Calculations on a two-dimensional (2D) nanosheet of HfTe [P4/nmm] (1 monolayer) with DFT (LDA) yield a DOS within ~0.2 eV of EF of 0.825 states/eV per atom.

Calculations on a V_La[0] center (13-fold site) in La9In3O2 [P-3m1] (28-atom supercell, referenced to the pure elements) with DFT-PBEsol yield a formation energy of 1.45 eV.